r2SCAN molecular dynamics gives the recoil ejection of Hf from the surface of monoclinic HfO₂(001), bare and reconstructed (kick along the outward normal to the Hf atom, which has 5 Hf-O bonds to the surface and lies 0.92 Å below the highest atom, 1.06 nm² cell at 0 K, one trajectory after a recoil of 15.09 eV, the departing fragment being the kicked atoms with any ligands that hung on them, less any that have broken away) (remark: may be off, as the trajectory didn't conserve energy well) a magnetic moment within the departing fragment's atomic spheres (at 14.41 fs) of 0.00 μB, a magnetic moment within the departing fragment's atomic spheres (at 26.91 fs) of 0.00 μB, a magnetic moment within the departing fragment's atomic spheres (at 43.64 fs) of 0.00 μB, a magnetic moment within the departing fragment's atomic spheres (at 61.62 fs) of 0.00 μB, a magnetic moment within the departing fragment's atomic spheres (at 79.62 fs) of 0.00 μB and a magnetic moment within the departing fragment's atomic spheres (at 104.89 fs) of 0.00 μB.